First-principles data

A sheet of Ge5SiP6 (+4.8% biaxial strain in its plane) was studied in GGA-PBEsol, where its ionization potential equals 5.59 eV.

An atomically thin sheet of Sb2Te3 (both in-plane lattice constants changed by -2%) was studied in PBE+D4, where its ionization potential equals 4.63 eV.

A sheet of BiSbSTe2 was studied in GGA-PBE (remark: doubtful), where its ionization potential equals 5.89 eV.

An atomically thin sheet of Sn5S9Se (both in-plane lattice constants changed by +3%) was studied in GGA-PBEsol (remark: doubtful), where its ionization potential equals 6.62 eV.

A sheet of Ga4SeS3 (-0.8% uniaxial strain in its plane, at right angles to a shortest lattice vector) was studied in DFT-LDA (remark: doubtful), where its ionization potential equals 6.42 eV.

Within r2SCAN meta-GGA, an atomically thin sheet of ScBCO (remark: doubtful) is found to have an ionization potential of 4.60 eV.

Within optB88-vdW, an atomically thin sheet of zirconium titanium tin sulfide (ZrTiSn2S8) (both in-plane lattice constants changed by +1%) is found to have an ionization potential of 6.93 eV.

Within HSE06@PBE, an atomically thin sheet of tungsten molybdenum sulfide (WMo2S6) is found to have an ionization potential of 6.02 eV.

A sheet of In3GaSe4 (+4.8% uniaxial strain in its plane, at right angles to a shortest lattice vector, other dimensions held) was studied in HSE06@PBE, where its ionization potential equals 6.25 eV.

Within GGA-PBE, an atomically thin sheet of PdPtSe2S2 (uniaxial ε = +0.75% along the shortest lattice translation) is found to have an ionization potential of 5.35 eV.

Within HSE06 hybrid DFT, an atomically thin sheet of lead telluride (PbTe) is found to have an ionization potential of 5.26 eV.

A sheet of BP was studied in HSE06 hybrid DFT, where its ionization potential equals 5.40 eV.

Within HSEsol, an atomically thin sheet of SnGeS2 (at the lattice parameters of SnGeSe2) (remark: doubtful) is found to have an ionization potential of 5.91 eV.

Within HSEsol, an atomically thin sheet of SbBiSeTe2 (remark: doubtful) is found to have an ionization potential of 5.60 eV.

Within DFT-LDA, a sheet of BO2N (+1% uniaxial strain in its plane, at right angles to a shortest lattice vector) (remark: doubtful) is found to have an ionization potential of 7.76 eV.

A sheet of HfZrSe4 (+1.5% uniaxial strain along a shortest lattice vector) was studied in GGA-PBE, where its ionization potential equals 5.58 eV.

Within GGA-PBEsol, a sheet of LiBiBr4 (-0.5% biaxial strain in its plane) is found to have an ionization potential of 6.95 eV.

An atomically thin sheet of cadmium chloride (CdCl2) (both in-plane lattice constants changed by +1.6%) was studied in DFT-LDA, where its ionization potential equals 8.05 eV.

An atomically thin sheet of InSbSeTe2 (both in-plane lattice constants changed by +6%) was studied in revPBE (remark: doubtful), where its ionization potential equals 5.67 eV.

Within GGA-PBEsol, a sheet of InGaSe2 (remark: doubtful) is found to have an ionization potential of 6.07 eV.

An atomically thin sheet of BiSbSe3 was studied in PBE+D3, where its ionization potential equals 5.64 eV.

A sheet of SnSe (+2.4% biaxial strain in its plane) was studied in HSE06@PBE, where its ionization potential equals 4.90 eV.

An atomically thin sheet of TeMoO6 (at the lattice parameters of WMoO6) was studied in r2SCAN+SOC (remark: doubtful), where its ionization potential equals 8.18 eV.

Within r2SCAN meta-GGA, an atomically thin sheet of ZrSeTe is found to have an ionization potential of 5.10 eV.

An atomically thin sheet of Sb2Se3 (both in-plane lattice constants changed by -1%) was studied in HSE06 hybrid DFT, where its ionization potential equals 5.53 eV.

Within RPBE, an atomically thin sheet of Y2Sb4Te9 is found to have an ionization potential of 4.96 eV.

An atomically thin sheet of ZrSSe was studied in GGA-PBEsol, where its ionization potential equals 5.81 eV.

An atomically thin sheet of GeSb2Te4 was studied in r2SCAN+rVV10 (remark: doubtful), where its ionization potential equals 4.69 eV.

Within HSE06@PBE, a sheet of Bi4Te3Se3 (+0.75% biaxial strain in its plane) is found to have an ionization potential of 5.97 eV.

Within DFT-LDA, an atomically thin sheet of indium selenide (InSe) is found to have an ionization potential of 6.19 eV.

A sheet of InGaS2 (on the lattice of InGaSe2) was studied in r2SCAN+D3(BJ) (remark: doubtful), where its ionization potential equals 6.43 eV.

Within GGA-PBE, an atomically thin sheet of ScSbSTe2 (remark: doubtful) is found to have an ionization potential of 5.61 eV.